Calculated properties

Task: estimate the r²SCAN result for an O atom (bonded to 2 In, 1 Ga and 1 Zn at 1.97 to 2.24 Å) in amorphous InGaZnO4 (cooled at 3 K/ps) (defect-free, quenched sample 8) (remark: such values missed their lab check; a learned potential made the glass; the sign means little, as η is near 1).
Answer: quadrupole coupling C_Q of ¹⁷O 1.96 MHz and field-gradient asymmetry η 0.95

Task: estimate the HSE06 on r2SCAN geometries result for an O atom (bonded to 3 In and 1 Zn; 3.16 Å from the defect) at interstitial H (charge -1; as a hydroxyl; nearest metals In at 2.6 Å, In at 2.7 Å, Zn at 2.8 Å, Ga at 2.8 Å and Zn at 3.2 Å) in non-crystalline In–Ga–Zn oxide with [In]:[Ga]:[Zn] = 2:1:1 (remark: such values missed their lab check; a learned potential made the glass; it may ionize in a larger cell; metals trap two of the electrons, and in HSE06 such forms are almost never as stable as charge +1).
Answer: quadrupole coupling C_Q of ¹⁷O -1.29 MHz

Q: What does r²SCAN give for an O atom (bonded to 1 In and 2 Ga; 1.68 Å from the defect) at interstitial H (charge +1; as a hydroxyl; nearest metals Zn at 2.3 Å, Zn at 2.4 Å, In at 2.7 Å, In at 2.8 Å and Ga at 2.9 Å) in amorphous In-Ga-Zn oxide (In:Ga:Zn = 4:2:3) (remark: such values missed their lab check; a learned potential made the glass; the structure isn't a minimum in HSE06; includes a lasting rearrangement of the glass)?
A: The quadrupole coupling C_Q of ¹⁷O is -4.24 MHz and the field-gradient asymmetry η is 0.87.